First-principles data

With DFT (r2SCAN), we obtain for Ti₄Zr₂GeAs₂ in Amm2, no. 38 (pressurized to 4.5 GPa) a unit-cell edge length a of 3.643 angstrom, a cell length b of 12.20 angstrom, a lattice constant c of 6.964 angstrom, a ρ_calc of 6.401 g/cm³, a nearest-neighbor distance averaged over all atoms of 2.623 angstrom and a minimum distance from Ti to its nearest neighbors of 2.481 angstrom.
Calculations on BiZr₅ in Cmmm, no. 65 with PET-MAD-S 1.6 (machine-learned potential) yield a volume per atom of 23.2 Å³/atom.